Simulation summary

We ran r2SCAN meta-GGA on BaMg2O3 (Immm) and found that its bulk modulus B0 is 117 GPa.
When SrO2 (P3121) is calculated with r2SCAN meta-GGA, the crystallographic density Dx is 4.64 g cm⁻³, the formation energy with respect to competing phases is 78 meV per atom and the atomization energy per atom is 4.51 eV/atom. As measured, SrO2 (tetragonal, I4/mmm) has a density of 4.71 g/cm³ (X-ray density).